Simulation summary

compound, symmetry, theory, result
Ca2NiGa3, Cm, r²SCAN, electric field gradient V_zz at Ni 1.78 ×10²¹ V/m²; quadrupole asymmetry parameter for nickel 0.01; magnitude of e²qQ/h at the Ni site 6.99 MHz; highest Ni NQR frequency 3.49 MHz
Fe3Rh2Pt3, "Immm, orthorhombic", r²SCAN, per-atom electron population of the occupied Fe(3d) states 6.5; Fe 3d-band center vs. E_F (occupied states) -3.57 eV; per-atom electron population of the occupied Rh(4d) states 8.3; Rh 4d-band center vs. E_F (occupied states) -2.70 eV; per-atom electron population of the occupied Pt(5d) states 9.0; Pt 5d-band center vs. E_F (occupied states) -3.78 eV
CdPdPt2O6, "Cmmm, orthorhombic", r²SCAN, elastic stiffness constant C11 373 GPa; elastic stiffness constant C12 171 GPa; elastic stiffness constant C13 119 GPa; elastic stiffness constant C22 346 GPa; elastic stiffness constant C23 153 GPa; elastic stiffness constant C33 326 GPa
Ba5Si2Bi, "I4/mcm, tetragonal", r²SCAN, average Bader volume of Ba 33.8 Å3; average Bader volume of Si 41.5 Å3; average Bader volume of Bi 60.8 Å3
Zr4Fe4Si7, "I4/mmm, tetragonal", r²SCAN, PDOS(E_F) of zirconium 4d orbitals per eV per atom of Zr 0.54; PDOS(E_F) of iron 3d orbitals per eV per atom of Fe 0.62; PDOS(E_F) of silicon 3p orbitals per eV per atom of Si 0.093
BiTa7O19, P-6c2, r²SCAN, modulus of elasticity in shear 35.6 GPa; Young's modulus 101 GPa; lateral contraction ratio ν 0.42; calculated density 8.78 g/cm3; bulk modulus (K) 200 GPa; universal elastic anisotropy index 28
La2ScIr4As3, "P-4m2, tetragonal", r²SCAN, atomic volume 19.1 Å³ per atom
Sr5IrAg, "C2/c, monoclinic", r²SCAN, atomic volume 44.2 Å³ per atom
α-KrF2, "I4/mmm, tetragonal", r2SCAN+rVV10, shortest Kr–F bond length 1.90 angstrom
GdRh4B4, "P4_2/nmc, tetragonal", r²SCAN, average Bader charge of Gd 1.72 e; average Bader charge of Rh -0.31 e; average Bader charge of B -0.12 e
Th2Cd3Pb3, "Pmmm, orthorhombic", r²SCAN, reflectance at 450 nm 53 %; reflectance at 550 nm 61 %; reflectance at 633 nm 63 %; reflectance at 650 nm 64 %
Mg3Ir, "Pnma, orthorhombic", r²SCAN, average Bader charge of Mg 1.47 e; average Bader charge of Ir -4.41 e
La12InSn3, "P4/mmm, tetragonal", r²SCAN, per-atom electron population of the occupied La(5d) states 2.3; La 5d-band center vs. E_F (occupied states) -1.18 eV; per-atom electron population of the occupied La(4f) states 0.1; La 4f-band center vs. E_F (occupied states) -0.86 eV; per-atom electron population of the occupied In(5s) states 1.2; In 5s-band center vs. E_F (occupied states) -5.19 eV
LiSrGe2, Pnma, r²SCAN, shortest Ge–Ge distance 2.47 angstrom; shortest Li–Ge bond length 2.64 angstrom; shortest Sr–Ge bond length 3.24 angstrom
GdY7O12, I212121, r²SCAN, elastic stiffness constant C44 72.9 GPa; elastic stiffness constant C55 73.5 GPa; elastic stiffness constant C66 73.5 GPa
C13H15ClN2O, "P2_1, monoclinic", r2SCAN+rVV10, average Bader charge of C 0.20 e; average Bader charge of H 0.10 e; average Bader charge of O -1.22 e; average Bader charge of N -1.31 e; average Bader charge of Cl -0.26 e